DFT results

At the GGA-PBEsol level, Pb3CGe2 (P-4m2, tetragonal) shows a volume of 26.8 Å³/atom.
According to PET-OMat-S (machine-learned potential), Zr2TaC2 (C2/c, monoclinic) (remark: without LO-TO splitting) has a highest zone-center phonon frequency of 636 cm-1.
According to r²SCAN-L, ordered Hf0.5Ti1.5Si (Fmm2, orthorhombic) has a computed band gap of 0.00 eV.
At the GLLB-SC level, C6H6N2O2 (Pna21) shows a hole mass (harmonic mean over directions) of 5.628 m_e.